First-principles data

Within PBEsol, CsCl-type RuSi [Pm-3m] (+3.6% shear strain between [001] and [110]) (remark: doubtful) is found to have an average DOS within approximately ±0.2 eV of the Fermi level of 0.111 states/eV per atom.
Within PBE, Fe4B3 [C2/c, monoclinic] (remark: doubtful: it includes the strain energy of another functional's geometry) is found to have a formation energy from the elements of -0.29 eV per atom.